DFT results

| crystal | space group | theory | result |
|---|---|---|---|
| Ca₂BiAlO₆ | P2₁/c | r2SCAN | mean force-constant self-term for Ca 132 N/m; mean force-constant self-term for Bi 508 N/m; mean force-constant self-term for Al 234 N/m; mean force-constant self-term for O 183 N/m |
| K₄MgBr₆ | R3̄c | r2SCAN+rVV10 | mean force-constant self-term for K 29 N/m; mean force-constant self-term for Mg 69 N/m; mean force-constant self-term for Br 44 N/m |
| SrGeOS2 | P212121 | r2SCAN | mean force-constant self-term for Sr 70 N/m; mean force-constant self-term for Ge 409 N/m; mean force-constant self-term for O 273 N/m; mean force-constant self-term for S 126 N/m |
| NiU₃O₁₀ | P1̄ | r2SCAN+U | mean force-constant self-term for Ni 169 N/m; mean force-constant self-term for U 652 N/m; mean force-constant self-term for O 182 N/m |
| Mg₂SnO₄ | Pbam | r2SCAN | mean force-constant self-term for Mg 165 N/m; mean force-constant self-term for Sn 466 N/m; mean force-constant self-term for O 216 N/m |
| La₃HfSb₅ | P6₃/mcm | r2SCAN+rVV10 | mean force-constant self-term for La 92 N/m; mean force-constant self-term for Hf 143 N/m; mean force-constant self-term for Sb 95 N/m |
| BaIn₂(P₂O₇)₂ | C2/c | r2SCAN | mean force-constant self-term for Ba 70 N/m; mean force-constant self-term for In 287 N/m; mean force-constant self-term for P 1027 N/m; mean force-constant self-term for O 364 N/m |
| KPO₂NH | R3̄ | r2SCAN | mean force-constant self-term for K 40 N/m; mean force-constant self-term for P 973 N/m; mean force-constant self-term for O 350 N/m; mean force-constant self-term for N 581 N/m; mean force-constant self-term for H 243 N/m |
| ZnV₂S₄ | Ima2 | r2SCAN | mean force-constant self-term for Zn 108 N/m; mean force-constant self-term for V 169 N/m; mean force-constant self-term for S 151 N/m |
| BaSrCuO3 | C2/m | r2SCAN | mean force-constant self-term for Ba 115 N/m; mean force-constant self-term for Sr 121 N/m; mean force-constant self-term for Cu 211 N/m; mean force-constant self-term for O 115 N/m |
| Sr₃P₄O₁₃ | P1̄ | r2SCAN | mean force-constant self-term for Sr 104 N/m; mean force-constant self-term for P 1031 N/m; mean force-constant self-term for O 363 N/m |
| Mg₃VO₄ | Cmmm | r2SCAN+U | mean force-constant self-term for Mg 182 N/m; mean force-constant self-term for V 269 N/m; mean force-constant self-term for O 197 N/m |
| Cs2RbV3F12 | P-1 | r2SCAN+U | mean force-constant self-term for Cs 27 N/m; mean force-constant self-term for Rb 52 N/m; mean force-constant self-term for V 405 N/m; mean force-constant self-term for F 121 N/m |
| BaYCuSe3 | Cmcm | r2SCAN+rVV10 | mean force-constant self-term for Ba 65 N/m; mean force-constant self-term for Y 123 N/m; mean force-constant self-term for Cu 54 N/m; mean force-constant self-term for Se 102 N/m |
| TiV₃O₈ | P1 | r2SCAN+U | mean force-constant self-term for Ti 409 N/m; mean force-constant self-term for V 413 N/m; mean force-constant self-term for O 227 N/m |
| ZnSiP | C2/m | r2SCAN | mean force-constant self-term for Zn 110 N/m; mean force-constant self-term for Si 203 N/m; mean force-constant self-term for P 187 N/m |
| monoclinic Cr₃Te₄ | - | r2SCAN+rVV10 | mean force-constant self-term for Cr 104 N/m; mean force-constant self-term for Te 100 N/m |
| Ag₆SnF₁₂ | R3̄ | r2SCAN | mean force-constant self-term for Ag 94 N/m; mean force-constant self-term for Sn 527 N/m; mean force-constant self-term for F 81 N/m |
| spinel ZnSc₂O₄ | - | r2SCAN | mean force-constant self-term for Zn 125 N/m; mean force-constant self-term for Sc 281 N/m; mean force-constant self-term for O 189 N/m |
| Li₂SeO₄·H₂O | P2₁ | r2SCAN | mean force-constant self-term for Li 77 N/m; mean force-constant self-term for H 278 N/m; mean force-constant self-term for Se 994 N/m; mean force-constant self-term for O 336 N/m |
| ordered SnSe₀.₅S₀.₅ | P2₁/m | r2SCAN+rVV10 | mean force-constant self-term for Sn 78 N/m; mean force-constant self-term for Se 84 N/m; mean force-constant self-term for S 82 N/m |
| La3Pt3Bi4 | I-43d | r2SCAN+rVV10 | mean force-constant self-term for La 80 N/m; mean force-constant self-term for Pt 72 N/m; mean force-constant self-term for Bi 93 N/m |
| ScPO₄ | P6₃mc | r2SCAN | mean force-constant self-term for Sc 369 N/m; mean force-constant self-term for P 1034 N/m; mean force-constant self-term for O 354 N/m |
| α-BP₃N₆ | - | r2SCAN | mean force-constant self-term for B 410 N/m; mean force-constant self-term for P 805 N/m; mean force-constant self-term for N 511 N/m |
| Ti₃Zn₃C | Fd3̄m | r2SCAN | mean force-constant self-term for Ti 161 N/m; mean force-constant self-term for Zn 122 N/m; mean force-constant self-term for C 207 N/m |
| AgInTeSe | Cc | r2SCAN+rVV10 | mean force-constant self-term for Ag 50 N/m; mean force-constant self-term for In 124 N/m; mean force-constant self-term for Te 112 N/m; mean force-constant self-term for Se 116 N/m |
| Mo₃Zn₂N | P4₁32 | r2SCAN | mean force-constant self-term for Mo 200 N/m; mean force-constant self-term for Zn 134 N/m; mean force-constant self-term for N 237 N/m |
| BaBiO₂I | Cmcm | r2SCAN | mean force-constant self-term for Ba 93 N/m; mean force-constant self-term for Bi 230 N/m; mean force-constant self-term for O 132 N/m; mean force-constant self-term for I 34 N/m |
| C₄H₉CuNO₃ | P2₁/c | r2SCAN+rVV10 | mean force-constant self-term for N 788 N/m; mean force-constant self-term for H 231 N/m; mean force-constant self-term for Cu 230 N/m; mean force-constant self-term for C 825 N/m; mean force-constant self-term for O 387 N/m |
| Li₂Ag₃PuO₆ | C2/m | r2SCAN | mean force-constant self-term for Li 49 N/m; mean force-constant self-term for Ag 135 N/m; mean force-constant self-term for Pu 733 N/m; mean force-constant self-term for O 169 N/m |
| PbZnF₆ | R3̄ | r2SCAN | mean force-constant self-term for Pb 454 N/m; mean force-constant self-term for Zn 172 N/m; mean force-constant self-term for F 112 N/m |
| SrZnSn | P6₃/mmc | r2SCAN | mean force-constant self-term for Sr 50 N/m; mean force-constant self-term for Zn 74 N/m; mean force-constant self-term for Sn 99 N/m |